Simulation summary

HSE06 hybrid DFT run on W4Ni3 in Cm, (010) surface plane, 4.0 Å thin film finished: calculated band gap = 0.00 eV
HSE06 hybrid DFT run on Pt5Cu3 in R-3m, Pd on the Pt site (site 2 of 3), x_Pd = 5% finished: density of states within about 0.4 eV of the Fermi energy = 0.449 states/eV per atom